Computed values

According to ωB97M-V//r2SCAN+rVV10, the reaction SiHCl3(g) → SiCl3* + H* (dissociative adsorption; SiCl3 goes to the Si atom and H to the Ge atom) at the two atoms of one dimer (bare Si and bare Ge) on H-terminated Si(001)-(2×1) except at the reaction site (in-plane supercell area 2.36 nm²) (remark: not checked against measurements) has an adsorption energy before reaction (negative if bound) of -0.53 eV and an energy of reaction, from isolated reactants to product of -2.35 eV.